With r2SCAN+rVV10, we obtain for the (100) surface of β (C2/m) Ga2O3 (with water at a chemical potential of -1.5 eV from a free molecule's energy at 0 K, lowest termination found) (remark: not checked against measurements) a surface formation energy of 0.89 J m-2 and an adsorbed water coverage of 0 H2O per nm².